DFT results

* Rb₄US₅ (space group I4/m, #87): r2SCAN+rVV10 shifted to the HSE06 gap refractive index at long wavelengths 2.00, electronic permittivity 4.01, refractive index at 589 nm 2.31, birefringence at long wavelengths 0.063, birefringence at 589 nm 0.333, onset of direct absorption at 1 per μm 2.32 eV
* TlCeSiS₄ (space group P1̄, #2): r2SCAN+rVV10 shifted to the HSE06 gap refractive index at long wavelengths 2.19, electronic permittivity 4.81, refractive index at 589 nm 2.25, birefringence at long wavelengths 0.036, birefringence at 589 nm 0.037, Abbe number 29
* rubidium molybdate (Rb₂MoO₄) (space group Pnma, #62): r2SCAN shifted to the HSE06 gap refractive index at long wavelengths 1.73, electronic permittivity 3.00, refractive index at 589 nm 1.76, birefringence at long wavelengths 0.021, birefringence at 589 nm 0.022, Abbe number 37
* Ruddlesden-Popper Ba₄Zr₃S₁₀ (space group I4/mmm, #139): r2SCAN+rVV10 shifted to the HSE06 gap refractive index at long wavelengths 2.68, electronic permittivity 7.21, refractive index at 589 nm 3.19, birefringence at long wavelengths 0.009, birefringence at 589 nm 0.062, onset of direct absorption at 1 per μm 1.95 eV
* NbVO5 (space group Pnma): r2SCAN shifted to the HSE06 gap refractive index at long wavelengths 2.12, electronic permittivity 4.49, refractive index at 589 nm 2.23, birefringence at long wavelengths 0.024, birefringence at 589 nm 0.024, Abbe number 14
* MoTeS (space group R3m, #160): r2SCAN+rVV10 shifted to the HSE06 gap refractive index at long wavelengths 3.79, electronic permittivity 14.4, refractive index at 589 nm 4.83, birefringence at long wavelengths 0.830, birefringence at 589 nm 1.433, onset of direct absorption at 1 per μm 1.80 eV
* Cs₄SnSiSe₆ (space group Cm, #8): r2SCAN+rVV10 shifted to the HSE06 gap refractive index at long wavelengths 2.06, electronic permittivity 4.23, refractive index at 589 nm 2.16, birefringence at long wavelengths 0.138, birefringence at 589 nm 0.173, Abbe number 12
* lithium hexafluorostannate (Li₂SnF₆) (space group P4₂/mnm, #136): r2SCAN shifted to the HSE06 gap refractive index at long wavelengths 1.44, electronic permittivity 2.07, refractive index at 589 nm 1.45, birefringence at long wavelengths 0.022, birefringence at 589 nm 0.023, Abbe number 93
* MnVF₅ (space group Immm, #71): r2SCAN+U shifted to the HSE06 gap refractive index at long wavelengths 1.50, electronic permittivity 2.26, refractive index at 589 nm 1.52, birefringence at long wavelengths 0.046, birefringence at 589 nm 0.051, Abbe number 54
* Cs₃Pb₂PaS₆ (space group C2/m, #12): r2SCAN+rVV10 shifted to the HSE06 gap refractive index at long wavelengths 2.35, electronic permittivity 5.53, refractive index at 589 nm 2.49, birefringence at long wavelengths 0.176, birefringence at 589 nm 0.236, Abbe number 12
* BaYAuSe₃ (space group P2₁/m, #11): r2SCAN+rVV10 shifted to the HSE06 gap refractive index at long wavelengths 2.66, electronic permittivity 7.10, refractive index at 589 nm 2.95, birefringence at long wavelengths 0.061, birefringence at 589 nm 0.248, onset of direct absorption at 1 per μm 1.32 eV
* LaAg₃F₁₂ (space group R3̄c, #167): r2SCAN shifted to the HSE06 gap refractive index at long wavelengths 1.86, electronic permittivity 3.46, refractive index at 589 nm 1.94, birefringence at long wavelengths 0.499, birefringence at 589 nm 0.585, Abbe number 14
* C₉H₉Cl₃ (space group P1̄, #2): r2SCAN+rVV10 shifted to the HSE06 gap refractive index at long wavelengths 1.81, electronic permittivity 3.28, refractive index at 589 nm 1.85, birefringence at long wavelengths 0.344, birefringence at 589 nm 0.387, Abbe number 25
* Cd2SbAt (space group I-42d): r2SCAN+rVV10 shifted to the HSE06 gap refractive index at long wavelengths 2.87, electronic permittivity 8.22, refractive index at 589 nm 3.30, birefringence at long wavelengths 0.072, birefringence at 589 nm 0.264, onset of direct absorption at 1 per μm 1.09 eV
* RbZrCl₅ (space group C2/c, #15): r2SCAN+rVV10 shifted to the HSE06 gap refractive index at long wavelengths 1.83, electronic permittivity 3.36, refractive index at 589 nm 1.89, birefringence at long wavelengths 0.092, birefringence at 589 nm 0.111, Abbe number 21
* Ge₃SiO₈ (space group P3₂21, #154): r2SCAN shifted to the HSE06 gap refractive index at long wavelengths 1.64, electronic permittivity 2.68, refractive index at 589 nm 1.65, birefringence at long wavelengths 0.013, birefringence at 589 nm 0.014, Abbe number 60
* Li₄MnHfO₆ (space group C2, #5): r2SCAN+U shifted to the HSE06 gap refractive index at long wavelengths 2.03, electronic permittivity 4.12, refractive index at 589 nm 2.09, birefringence at long wavelengths 0.093, birefringence at 589 nm 0.107, Abbe number 23
* Na₂Co₃Cl₈ (space group R3̄m, #166): r2SCAN+U shifted to the HSE06 gap refractive index at long wavelengths 1.74, electronic permittivity 3.04, refractive index at 589 nm 1.77, birefringence at long wavelengths 0.025, birefringence at 589 nm 0.027, Abbe number 37
* Pr3Mn2Sb3O14 (space group R-3m): r2SCAN+U shifted to the HSE06 gap refractive index at long wavelengths 1.98, electronic permittivity 3.91, refractive index at 589 nm 2.02, birefringence at long wavelengths 0.013, birefringence at 589 nm 0.015, onset of direct absorption at 1 per μm 3.34 eV
* AcRuTlH₆ (space group P3m1, #156): r2SCAN shifted to the HSE06 gap refractive index at long wavelengths 2.89, electronic permittivity 8.34, refractive index at 589 nm 3.26, birefringence at long wavelengths 0.157, birefringence at 589 nm 0.087, onset of direct absorption at 1 per μm 2.59 eV
* Ca(HF)(AsF₆)₂ (space group P2₁/c, #14): r2SCAN shifted to the HSE06 gap refractive index at long wavelengths 1.39, electronic permittivity 1.92, refractive index at 589 nm 1.39, birefringence at long wavelengths 0.016, birefringence at 589 nm 0.017, Abbe number 100
* C₂₁H₄₀N₈O₁₁ (space group P1, #1): r2SCAN+rVV10 shifted to the HSE06 gap refractive index at long wavelengths 1.60, electronic permittivity 2.56, refractive index at 589 nm 1.62, birefringence at long wavelengths 0.062, birefringence at 589 nm 0.067, Abbe number 53
* WMo₂Se₄S₂ (space group P3m1, #156): r2SCAN+rVV10 shifted to the HSE06 gap refractive index at long wavelengths 3.47, electronic permittivity 12.0, refractive index at 589 nm 4.38, birefringence at long wavelengths 0.763, birefringence at 589 nm 1.657, onset of direct absorption at 1 per μm 1.91 eV
* Ca₇H₁₂Br₂ (space group P6̄, #174): r2SCAN shifted to the HSE06 gap refractive index at long wavelengths 1.97, electronic permittivity 3.88, refractive index at 589 nm 2.03, birefringence at long wavelengths 0.021, birefringence at 589 nm 0.028, Abbe number 22
* Rb₂TaTe₃ (space group P1̄, #2): r2SCAN+rVV10 shifted to the HSE06 gap refractive index at long wavelengths 2.33, electronic permittivity 5.45, refractive index at 589 nm 2.54, birefringence at long wavelengths 0.185, birefringence at 589 nm 0.351, onset of direct absorption at 1 per μm 1.84 eV
* CsPbAs (space group R3m): r2SCAN+rVV10 shifted to the HSE06 gap refractive index at long wavelengths 3.26, electronic permittivity 10.6, refractive index at 589 nm 3.61, birefringence at long wavelengths 0.395, birefringence at 589 nm 0.849, onset of direct absorption at 1 per μm 0.93 eV
* RbTl₃Br₆ (space group P2₁/c, #14): r2SCAN+rVV10 shifted to the HSE06 gap refractive index at long wavelengths 2.09, electronic permittivity 4.38, refractive index at 589 nm 2.29, birefringence at long wavelengths 0.095, birefringence at 589 nm 0.238, onset of direct absorption at 1 per μm 2.38 eV
* Cs₂LiTbCl₆ (space group Fm3̄m, #225): r2SCAN+rVV10 shifted to the HSE06 gap (remark: 4f levels left out) refractive index at long wavelengths 1.72, electronic permittivity 2.97, refractive index at 589 nm 1.75, Abbe number 45, onset of direct absorption at 1 per μm 6.53 eV, calculated onset above band gap 0.16 eV
* Rb₂NiSnF₆ (space group Fm3̄m, #225): r2SCAN+U shifted to the HSE06 gap refractive index at long wavelengths 1.66, electronic permittivity 2.75, refractive index at 589 nm 1.69, Abbe number 25, onset of direct absorption at 1 per μm 4.63 eV, calculated onset above band gap 0.18 eV
* LiBaIrF6 (space group P312): r2SCAN shifted to the HSE06 gap refractive index at long wavelengths 1.54, electronic permittivity 2.36, refractive index at 589 nm 1.55, birefringence at long wavelengths 0.005, birefringence at 589 nm 0.005, Abbe number 71
* BiCd(BF₄)F₆ (space group P2₁/c, #14): r2SCAN shifted to the HSE06 gap refractive index at long wavelengths 1.52, electronic permittivity 2.31, refractive index at 589 nm 1.54, birefringence at long wavelengths 0.017, birefringence at 589 nm 0.018, Abbe number 42
* Li₂SrCeCl₈ (space group P2/m, #10): r2SCAN+rVV10 shifted to the HSE06 gap refractive index at long wavelengths 1.79, electronic permittivity 3.20, refractive index at 589 nm 1.87, birefringence at long wavelengths 0.088, birefringence at 589 nm 0.103, onset of direct absorption at 1 per μm 2.74 eV